compound & space group & theory & remark & mixing energy relative to MgZn2O3 and MgCd2O3 in the Cm structure [meV atom⁻¹] \\
\hline
MgZnCdO3 & Cm, No. 8 & r2SCAN & doubtful: it includes the strain energy of another functional's geometry & 7.284 \\